HSE06 gives Er_Si in α-Si3N4 (at the 6c position, 4 × N at ⟨d⟩ = 1.74 Å) a nearest-neighbour distance d_NN of Er (neighbour: N), charge +1 of 2.17 Å, an off-center distance of the Er dopant, charge state +1 of 1.93 Å, a nearest-neighbour distance d_NN of Er (neighbour: N), charge -1 of 2.09 Å and an off-center distance of the Er dopant, charge state -1 of 0.17 Å.